SiF<sub>2</sub>(a) → SiF(a) + F(a) on the Si-terminated (111) face of NiSi<sub>2</sub> was studied in rev-vdW-DF2 (remark: not checked against measurements), where its reaction energy for separately adsorbed reactants and products equals -0.02 eV. The reaction Mo(cht)(CO)3 → Mo(cht)(CO)2* + CO (Mo(cht)(CO)3 = tricarbonyl(cycloheptatriene)molybdenum) at a full inhibitor layer of acetylacetone (enol) (bound by Hacac + OH* → C5H7O2* + H2O; 3.6 per nm²) on OH-terminated amorphous Al<sub>2</sub>O<sub>3</sub> (7.2 OH nm⁻²) (A = 1.11 nm² per cell) was studied in r²SCAN+rVV10 (remark: not checked against measurements; a surface atom is drawn up, over an unknown barrier; one patch of a glass that a learned potential made; the slab has a lower form), where its ΔE<sub>rxn</sub> (separated reactants → adsorbed products) equals 1.62 eV and its reaction energy between isolated reactants and isolated products equals 1.94 eV. The reaction N-H* + N-TiCl3* → (N)2TiCl2* + HCl (later ligand exchange; following N-H* + TiCl4 → N-TiCl3* + HCl; the grafted Ti is bonded to one N and two NH of the surface) on TiN(111), with a full layer of NH in the places of the next N (A = 0.93 nm² per surface cell) was studied in r²SCAN+rVV10 (remark: not checked against measurements), where its reaction energy ΔE<sub>r</sub> to the isolated products equals 0.99 eV, its energy of reaction to the adsorbed products (desorption not included) equals 0.63 eV and its product desorption energy equals 0.36 eV. Within optB88-vdW//r²SCAN+rVV10, the reaction Si-H* + SiH2I2 → Si-I* + SiH3I on Si(100)-(2×1) with H-Si-Si-H surface dimers (one H per dimer atom) (A = 1.18 nm² per cell) (remark: not checked against measurements) is found to have a ΔE<sub>rxn</sub> (separated reactants → adsorbed products) of -0.65 eV, a reaction energy between isolated reactants and isolated products of -0.31 eV and a by-product desorption energy of 0.34 eV.